First-principles data

In2AlPAs2 (Cm), at 3 GPa
functional: DFT (LDA)
unit cell dimension a: 13.46 angstrom
lattice parameter b: 4.076 angstrom
c-axis lattice parameter: 5.750 angstrom
calculated density: 5.086 g cm⁻³
nearest-neighbor distance averaged over all atoms: 2.411 angstrom
minimum first-shell distance around In: 2.496 angstrom

BiCrO2F2 (C2/c)
functional: PBE+U
unit cell dimension a: 12.24 angstrom
lattice parameter b: 4.987 angstrom
c-axis lattice parameter: 5.757 angstrom
lattice angle β of the conventional cell: 102.5 deg

CdPtF6 (R-3m)
functional: PBE+D3(BJ)
unit cell dimension a: 8.121 angstrom
c-axis lattice parameter: 6.344 angstrom
calculated density: 5.794 g cm⁻³
nearest-neighbor distance averaged over all atoms: 2.012 angstrom
expt.: CdPtF6 (LiSbF6 type, R-3): density = 6.28 g/cm³ (powder)

BaCoOSe (Cmcm), +2.4% biaxial strain in the (001) plane
functional: DFT-PBEsol
unit cell dimension a: 4.137 angstrom
lattice parameter b: 13.11 angstrom
c-axis lattice parameter: 6.060 angstrom
calculated density: 5.887 g cm⁻³
nearest-neighbor distance averaged over all atoms: 2.288 angstrom
minimum first-shell distance around Se: 2.443 angstrom

Cs2HfCl3Br3 (R3m), at 3 GPa
functional: DFT-PBEsol
unit cell dimension a: 7.128 angstrom
c-axis lattice parameter: 17.34 angstrom
calculated density: 5.159 g cm⁻³
nearest-neighbor distance averaged over all atoms: 2.724 angstrom
average Hf-site bond length (6 nearest neighbors): 2.503 angstrom

ordered Sr0.5Ca0.5O (R-3m), -1.2% uniaxial strain along [0001]
functional: DFT-PBE
unit cell dimension a: 3.554 angstrom
c-axis lattice parameter: 17.20 angstrom
calculated density: 4.230 g cm⁻³
nearest-neighbor distance averaged over all atoms: 2.480 angstrom
minimum first-shell distance around Ca: 2.457 angstrom
longest Ca bond length in the first coordination shell: 2.457 angstrom

GaScN2 (P-6m2)
functional: DFT-PBEsol
unit cell dimension a: 3.538 angstrom
c-axis lattice parameter: 4.479 angstrom
calculated density: 4.879 g cm⁻³
nearest-neighbor distance averaged over all atoms: 2.043 angstrom
d_min(Ga–any atom): 2.043 angstrom

CsSnBrCl2 perovskite (P4/mmm)
functional: DFT-PBEsol
unit cell dimension a: 5.498 angstrom
c-axis lattice parameter: 5.805 angstrom
calculated density: 3.808 g cm⁻³
nearest-neighbor distance averaged over all atoms: 3.007 angstrom

Al6N3PAs2 (Cm), -3% uniaxial strain along [001]
functional: DFT-PBEsol
unit cell dimension a: 13.32 angstrom
lattice parameter b: 3.525 angstrom
c-axis lattice parameter: 7.972 angstrom
calculated density: 3.533 g cm⁻³
nearest-neighbor distance averaged over all atoms: 2.029 angstrom
minimum first-shell distance around N: 1.882 angstrom

AuZn2Ga2 (Ccc2), -1.5% biaxial strain in the (010) plane
functional: DFT-PBE
unit cell dimension a: 5.075 angstrom
lattice parameter b: 12.28 angstrom
c-axis lattice parameter: 5.737 angstrom
calculated density: 8.678 g cm⁻³
nearest-neighbor distance averaged over all atoms: 2.644 angstrom
minimum first-shell distance around Zn: 2.631 angstrom

NaLiY2S4 (P-1), C2/m order
functional: DFT-r2SCAN
unit cell dimension a: 3.942 angstrom
lattice parameter b: 6.777 angstrom
c-axis lattice parameter: 6.833 angstrom
calculated density: 3.244 g cm⁻³
nearest-neighbor distance averaged over all atoms: 2.752 angstrom

Fe2CoMo3O12 (Cmm2)
functional: PBE+U
unit cell dimension a: 6.522 angstrom
lattice parameter b: 6.639 angstrom
c-axis lattice parameter: 9.328 angstrom

Pb2TiRuO6 (Pmm2), -0.8% biaxial strain in the (001) plane
functional: DFT-PBE
unit cell dimension a: 3.923 angstrom
lattice parameter b: 7.956 angstrom
c-axis lattice parameter: 4.026 angstrom
calculated density: 8.711 g cm⁻³
nearest-neighbor distance averaged over all atoms: 2.063 angstrom
minimum first-shell distance around Pb: 2.572 angstrom

La2Ru3Fe3Si4 (P2/m), -1% uniaxial strain along [010]
functional: DFT-PBEsol
unit cell dimension a: 5.307 angstrom
lattice parameter b: 7.139 angstrom
c-axis lattice parameter: 5.451 angstrom
calculated density: 7.784 g cm⁻³
nearest-neighbor distance averaged over all atoms: 2.474 angstrom
minimum first-shell distance around La: 3.139 angstrom

NaLiNb2O6 (R3), +3% uniaxial strain along [0001]
functional: DFT-PBE
unit cell dimension a: 5.360 angstrom
c-axis lattice parameter: 14.42 angstrom
calculated density: 4.328 g cm⁻³
nearest-neighbor distance averaged over all atoms: 1.954 angstrom
minimum first-shell distance around O: 1.879 angstrom
longest O bond length in the first coordination shell: 1.880 angstrom

ordered Ge0.5Si0.5O2 (Pmmm)
functional: DFT-PBEsol
unit cell dimension a: 2.779 angstrom
lattice parameter b: 6.088 angstrom
c-axis lattice parameter: 6.103 angstrom
calculated density: 5.299 g cm⁻³
nearest-neighbor distance averaged over all atoms: 1.814 angstrom